silver diffusion along the coincidence-site-lattice interface between iridium (111) and titanium-terminated TiN(111), lattices matched 16:13 by surface cells, in-plane rotation 13.9°, TiN lattice strained to fit by 0.8% and 0.8%
functional: RPBE
remark: the same calculation in r2SCAN missed its lab check; an idealized interface; metastable, as the host can rebuild around the defect
E(Ag_Ir + V_Ir pair) − E(most stable Ag state there): 1.12 eV